Formula & Space group & Functional & Density of states within about 0.2 eV of the Fermi level [states/eV per atom] & Mean Fermi velocity [10⁵ m/s] \\
\hline
InSnSb & I4mm & SCAN+rVV10 & 0.508 & 10.64 \\